Simulation summary

Formula & Case & Functional & Remark & Adsorption energy per H$_{2}$O relative to the bare film (negative if favorable) [eV] \\
\hline
cubic-derived (Fm-3m) HfO$_{2}$ (110) film with 8 layers of metal ions and vacuum on both sides & H$_{2}$O coverage of 2 per 36 Å² on each side & r²SCAN+rVV10 & this method missed its lab check; the film left that phase as it relaxed, and what it became depends on the search; rough, as the bare film leaves this phase & -2.143 \\